Simulation summary

Within ωB97M-V//ωB97X-D3(BJ), the gas-phase abstraction Ru(acac)3 + OH → Ru(CH3C(O)CHC(CH2)O)(acac)2 + H2O (acac: acetylacetonate) is found to have a quantum tunnelling correction factor at 100 °C from the Eckart model for the highest transition state of 1, a quantum tunnelling correction factor at 200 °C from the Eckart model for the highest transition state of 1, a quantum tunnelling correction factor at 300 °C from the Eckart model for the highest transition state of 1 and a quantum tunnelling correction factor at 400 °C from the Eckart model for the highest transition state of 1.
Within ωB97M-V//ωB97X-D3(BJ), the gas-phase reaction RuCl₂(CO)₃ + N₂H₄ → Ru(NH₂NH)Cl(CO)₃ + HCl is found to have a quantum tunnelling correction factor at 100 °C from the Eckart model for the highest transition state of 1, a quantum tunnelling correction factor at 200 °C from the Eckart model for the highest transition state of 1, a quantum tunnelling correction factor at 300 °C from the Eckart model for the highest transition state of 1 and a quantum tunnelling correction factor at 400 °C from the Eckart model for the highest transition state of 1.
the gas-phase ligand exchange SiH2Br2 + BH3 → SiH3Br + BH2Br was studied in ωB97M-V//ωB97X-D3(BJ), where its quantum tunnelling correction factor at 100 °C from the Eckart model for the highest transition state equals 1, its quantum tunnelling correction factor at 200 °C from the Eckart model for the highest transition state equals 1, its quantum tunnelling correction factor at 300 °C from the Eckart model for the highest transition state equals 1 and its quantum tunnelling correction factor at 400 °C from the Eckart model for the highest transition state equals 1.
the gas-phase reaction Ti(OH)₃I + H₂O → Ti(OH)₄ + HI was studied in ωB97M-V//ωB97X-D3(BJ), where its quantum tunnelling correction factor at 100 °C from the Eckart model for the highest transition state equals 1, its quantum tunnelling correction factor at 200 °C from the Eckart model for the highest transition state equals 1, its quantum tunnelling correction factor at 300 °C from the Eckart model for the highest transition state equals 1 and its quantum tunnelling correction factor at 400 °C from the Eckart model for the highest transition state equals 1.
the gas-phase ligand-exchange reaction Pt(CH₂CHCH₂)₂ + AlH₃ → PtH(CH₂CHCH₂) + AlH₂(CH₂CHCH₂) was studied in ωB97M-V//ωB97X-D3(BJ), where its quantum tunnelling correction factor at 100 °C from the Eckart model for the highest transition state equals 1, its quantum tunnelling correction factor at 200 °C from the Eckart model for the highest transition state equals 1, its quantum tunnelling correction factor at 300 °C from the Eckart model for the highest transition state equals 1 and its quantum tunnelling correction factor at 400 °C from the Eckart model for the highest transition state equals 1.
the gas-phase oxidative addition IrH(PF3)3 + Si2H6 → IrH(SiH3)2(PF3)3 was studied in ωB97M-V//ωB97X-D3(BJ), where its quantum tunnelling correction factor at 100 °C from the Eckart model for the highest transition state equals 1, its quantum tunnelling correction factor at 200 °C from the Eckart model for the highest transition state equals 1, its quantum tunnelling correction factor at 300 °C from the Eckart model for the highest transition state equals 1 and its quantum tunnelling correction factor at 400 °C from the Eckart model for the highest transition state equals 1.
Within ωB97M-V//ωB97X-D3(BJ), the gas-phase protolysis Ni(CH2CHCH2)Cp + CH3C(O)OH → Ni(CH3C(O)O)Cp + CH3CHCH2 is found to have a triplet-path quantum tunneling correction factor (Eckart method, highest TS, T = 100 °C) of 3.1, a triplet-path quantum tunneling correction factor (Eckart method, highest TS, T = 200 °C) of 2, a triplet-path quantum tunneling correction factor (Eckart method, highest TS, T = 300 °C) of 1.6 and a triplet-path quantum tunneling correction factor (Eckart method, highest TS, T = 400 °C) of 1.4.
Within ωB97M-V//ωB97X-D3(BJ), the addition RuOF₄(g) + HF(g) → Ru(OH)F₅(g) (remark: spin-contaminated) is found to have a triplet-path quantum tunneling correction factor (Eckart method, highest TS, T = 100 °C) of 2.1, a triplet-path quantum tunneling correction factor (Eckart method, highest TS, T = 200 °C) of 1.5, a triplet-path quantum tunneling correction factor (Eckart method, highest TS, T = 300 °C) of 1.3 and a triplet-path quantum tunneling correction factor (Eckart method, highest TS, T = 400 °C) of 1.2.
Within ωB97M-V//ωB97X-D3(BJ), the gas-phase protolysis Ir(EtCp)(CO)2 + HI → IrI(CO)2 + EtCpH (EtCpH: 1-ethylcyclopentadiene) is found to have a quantum tunnelling correction factor at 100 °C from the Eckart model for the highest transition state of 1.7, a quantum tunnelling correction factor at 200 °C from the Eckart model for the highest transition state of 1.4, a quantum tunnelling correction factor at 300 °C from the Eckart model for the highest transition state of 1.3 and a quantum tunnelling correction factor at 400 °C from the Eckart model for the highest transition state of 1.2.
the gas-phase ligand-exchange reaction NbH₃Cl₂ + SiH₄ → NbH₄Cl + SiH₃Cl was studied in ωB97M-V//ωB97X-D3(BJ), where its quantum tunnelling correction factor at 100 °C from the Eckart model for the highest transition state equals 1, its quantum tunnelling correction factor at 200 °C from the Eckart model for the highest transition state equals 1, its quantum tunnelling correction factor at 300 °C from the Eckart model for the highest transition state equals 1 and its quantum tunnelling correction factor at 400 °C from the Eckart model for the highest transition state equals 1.
the gas-phase ligand exchange Sc(Me-amd)Cp2 + SiH3N(CH3)2 → Sc(N(CH3)2)Cp2 + SiH3N(C(CH3)(NCH3))(CH3) (Me-amd: N,N'-dimethylacetamidinate) was studied in ωB97M-V//ωB97X-D3(BJ), where its quantum tunnelling correction factor at 100 °C from the Eckart model for the highest transition state equals 1, its quantum tunnelling correction factor at 200 °C from the Eckart model for the highest transition state equals 1, its quantum tunnelling correction factor at 300 °C from the Eckart model for the highest transition state equals 1 and its quantum tunnelling correction factor at 400 °C from the Eckart model for the highest transition state equals 1.
the gas-phase reaction B(CH₃)(OCH₃)₂ + CH₃OH → B(OCH₃)₃ + CH₄ was studied in ωB97M-V//ωB97X-D3(BJ), where its quantum tunnelling correction factor at 100 °C from the Eckart model for the highest transition state equals 5.7, its quantum tunnelling correction factor at 200 °C from the Eckart model for the highest transition state equals 2.6, its quantum tunnelling correction factor at 300 °C from the Eckart model for the highest transition state equals 1.8 and its quantum tunnelling correction factor at 400 °C from the Eckart model for the highest transition state equals 1.5.
the gas-phase ligand-exchange reaction Co(CH₂CHCH₂)(CO)₃ + SiH₂I₂ → CoI(CO)₃ + SiH₂ICH₂CHCH₂ was studied in ωB97M-V//ωB97X-D3(BJ), where its triplet-path quantum tunneling correction factor (Eckart method, highest TS, T = 100 °C) equals 1, its triplet-path quantum tunneling correction factor (Eckart method, highest TS, T = 200 °C) equals 1, its triplet-path quantum tunneling correction factor (Eckart method, highest TS, T = 300 °C) equals 1 and its triplet-path quantum tunneling correction factor (Eckart method, highest TS, T = 400 °C) equals 1.
the gas-phase OA reaction Rh(acac)(cod) + CH₃CH₂I ⟶ Rh(C₂H₅)I(acac)(cod) (acac: acetylacetonate, cod: 1,5-cyclooctadiene) was studied in ωB97M-V//ωB97X-D3(BJ), where its quantum tunnelling correction factor at 100 °C from the Eckart model for the highest transition state equals 1.1, its quantum tunnelling correction factor at 200 °C from the Eckart model for the highest transition state equals 1.1, its quantum tunnelling correction factor at 300 °C from the Eckart model for the highest transition state equals 1 and its quantum tunnelling correction factor at 400 °C from the Eckart model for the highest transition state equals 1.
Within ωB97M-V//ωB97X-D3(BJ), the gas-phase oxidative addition Rh(Me-amd)(CO)2 + HI → RhH(Me-amd)I(CO)2 (Me-amd: N,N'-dimethylacetamidinate) is found to have a quantum tunnelling correction factor at 100 °C from the Eckart model for the highest transition state of 1, a quantum tunnelling correction factor at 200 °C from the Eckart model for the highest transition state of 1, a quantum tunnelling correction factor at 300 °C from the Eckart model for the highest transition state of 1 and a quantum tunnelling correction factor at 400 °C from the Eckart model for the highest transition state of 1.
the gas-phase ligand exchange W((CH3)3CN)2(N(CH3)2)2 + Si2H6 → WH((CH3)3CN)2(N(CH3)2) + CH3N(CH3)SiH2SiH3 was studied in ωB97M-V//ωB97X-D3(BJ), where its quantum tunnelling correction factor at 100 °C from the Eckart model for the highest transition state equals 1, its quantum tunnelling correction factor at 200 °C from the Eckart model for the highest transition state equals 1, its quantum tunnelling correction factor at 300 °C from the Eckart model for the highest transition state equals 1 and its quantum tunnelling correction factor at 400 °C from the Eckart model for the highest transition state equals 1.